Calculated properties

According to DFT-r2SCAN, Y2Pt4In3Ge (space group P-4m2) has an energy of formation of -0.8 eV per atom. At the DFT-r2SCAN level, LaMgGa (space group P-62m) shows an energy of formation of -0.5 eV per atom. At the r2SCAN+rVV10 level, Ta2NbS6 (space group C2/m) shows an interband ε2 (0.5 eV) of 5.9, an interband ε2 (0.75 eV) of 2.0, an interband ε2 (1 eV) of 3.7, an interband ε2 (1.25 eV) of 15, an interband ε2 (1.5 eV) of 25 and an interband ε2 (2 eV) of 11. At the r2SCAN+U shifted to the HSE06 gap level, manganese metastannate (MnSnO3) (space group C2/c) shows a calculated onset above band gap of 0.79 eV, an onset of direct absorption at 10 per μm of 4.71 eV, a direct absorption at 589 nm of 0.00 per μm and an efficiency of an ideal solar cell 0.5 μm thick by direct absorption of 3.0 %. At the DFT-r2SCAN level, Sc2RhAl (space group P4/mmm) shows a unscreened plasma energy of free electrons of 4.59 eV, a least unscreened plasma energy over polarisations of 4.35 eV, a lowest plasmon of 13.47 eV, a sunlight absorbed by an opaque piece of 46 %, a daylight through a 10 nm film of 23 % and a width of hyperbolic range of 0.00 eV. At the r2SCAN+U level, MnVO4·H2O (space group C2/c) shows a distance to the next valence band of its spin of 0.00 eV. At the DFT-r2SCAN level, Cs2RbSn2F7 (space group C2/m) shows an electron density of states mass of 0.93 m_e, an effective density of conduction states at 300 K of 2.3e+19 per cm³, a distance to the next conduction band of 0.26 eV, a hole mass of 2.1 m_e, a hole density of states mass of 1.9 m_e and an effective density of valence states at 300 K of 6.6e+19 per cm³. According to DFT-r2SCAN, Zr8C3Sb2N3 (space group P-3m1) has an interband ε2 (3 eV) of 9.7 and an interband ε2 (5 eV) of 8.6. According to DFT-r2SCAN, BaAg3 (space group R-3m) has a unscreened plasma energy of free electrons of 4.36 eV, a least unscreened plasma energy over polarisations of 3.01 eV, a lowest plasmon of 7.32 eV, a plasmonic quality −ε1/ε2 at 633 nm of 0.99, a sunlight absorbed by an opaque piece of 36 % and a daylight through a 10 nm film of 51 %. At the DFT-r2SCAN level, ordered RhGa0.2Al0.8 (space group P4/mmm) shows a reflectance (450 nm) of 44 %, a reflectance (550 nm) of 43 %, a reflectance (633 nm) of 46 % and a reflectance (650 nm) of 47 %. According to r2SCAN+rVV10, Cu(NH3)Cl (space group I213) has a nearest neighbours (N–H) of 1.02 Å, a nearest neighbours (Cu–N) of 1.88 Å and a nearest neighbours (Cu–Cl) of 2.10 Å. According to DFT-r2SCAN, Mg5CrS6 (space group C2/m) has a mean Bader charge (Mg) of 1.71 e, a mean Bader charge (Cr) of 1.26 e and a mean Bader charge (S) of -1.63 e. According to DFT-r2SCAN, VNi4Zn3 (space group P4/mmm) (remark: metallic, and in good metals electrons carry most of the heat) has a bulk over shear modulus of 2.38, a longitudinal sound speed of 5.74 km/s, a transverse sound speed of 2.98 km/s, a mean sound speed of 3.34 km/s, a Debye temperature of 439 K and a minimum lattice thermal conductivity of 1.3 W/(m K). According to DFT-r2SCAN, MgGaAlS4 (space group Imma) has a volume of 19 Å³ per atom. At the DFT-r2SCAN level, LaRhIn5 (space group P4/mmm) shows an interband ε2 (0.5 eV) of 39, an interband ε2 (0.75 eV) of 35, an interband ε2 (1 eV) of 28, an interband ε2 (1.25 eV) of 28, an interband ε2 (1.5 eV) of 27 and an interband ε2 (2 eV) of 25. At the r2SCAN+rVV10 level, Y5Te3 (space group P63/mcm) shows a states at the Fermi level of 0.51 per eV per atom.